Computed values

Within DFT (LDA), Ru2ZnAl3(101) surface in P4/mmm (film 11.7 angstroms in thickness) is found to have a N(E) within ~0.2 eV of EF of 0.365 states/eV per atom.
Within DFT (r2SCAN), a (001)-oriented film of BaIr4In6 (thickness: approx. 10 Å, indexing: ordered cell, substitution: Ga for outermost In) is found to have a N(E) within ~0.2 eV of EF of 0.625 states/eV per atom.
Fe5Co3Pt2(101) surface in P4/mmm (film 10.8 angstroms in thickness) was studied in hybrid DFT (HSE06), where its N(E) within ~0.2 eV of EF equals 0.239 states/eV per atom, its spin polarization around the Fermi energy equals -12.08 % and its largest single-site spin moment (m_max) equals 3.567 Bohr magnetons.
Ag2RhBr6 in P-31m was studied in r2SCAN+D3(BJ), where its N(E) within ~0.2 eV of EF equals 0.943 states/eV per atom.
Within AM05, CaZnSn(001) surface in Pnma (film 15.9 angstroms in thickness) is found to have a N(E) within ~0.2 eV of EF of 0.223 states/eV per atom.
AuAg8(110) surface in I4/mmm (film 18.2 angstroms in thickness) was studied in v2-sregTM, where its N(E) within ~0.2 eV of EF equals 0.262 states/eV per atom.
Within DFT (r2SCAN), ZrIrCoZn(110) surface in F-43m (film 4.3 angstroms in thickness) is found to have a N(E) within ~0.2 eV of EF of 0.761 states/eV per atom.
The (110) surface of Y5PdCu4 in P4/mmm (7.3 Å film) was studied in DFT-PBEsol, where its N(E) within ~0.2 eV of EF equals 0.876 states/eV per atom.
Within DFT-PBEsol, WIr3 in Pm-3m is found to have a N(E) within ~0.2 eV of EF of 0.690 states/eV per atom and a mean Fermi speed of 4.666 10⁵ m/s.
Within MVS, CaPtAs(11-20) surface in P-6m2 (film 6.3 angstroms in thickness) is found to have a N(E) within ~0.2 eV of EF of 0.732 states/eV per atom.
RhNiCuZn(110) surface in F-43m (film 6.1 angstroms in thickness) was studied in DFT-PBEsol, where its N(E) within ~0.2 eV of EF equals 1.214 states/eV per atom, its spin polarization around the Fermi energy equals -40.94 % and its largest single-site spin moment (m_max) equals 0.362 Bohr magnetons.
The (10-10) surface of Cu11Al in P-62m (11.4 Å film) was studied in DFT-PBEsol (remark: doubtful), where its N(E) within ~0.2 eV of EF equals 0.370 states/eV per atom.
Y2ScZn(110) surface in P4mm (film 12.1 angstroms in thickness) was studied in DFT-PBEsol, where its N(E) within ~0.2 eV of EF equals 1.500 states/eV per atom.
Ni2Ga2Al in P-3m1 was studied in DFT (LDA), where its N(E) within ~0.2 eV of EF equals 0.270 states/eV per atom.
Within hybrid DFT (HSE06), PrCo2Si2 in I4/mmm is found to have a N(E) within ~0.2 eV of EF of 0.263 states/eV per atom, a spin polarization around the Fermi energy of 8.12 % and a largest single-site spin moment (m_max) of 1.980 Bohr magnetons.
AgAl(001) surface in P21/m (film 13.3 angstroms in thickness) was studied in r2SCAN+D3(BJ)-ATM+SOC (remark: doubtful), where its N(E) within ~0.2 eV of EF equals 0.246 states/eV per atom.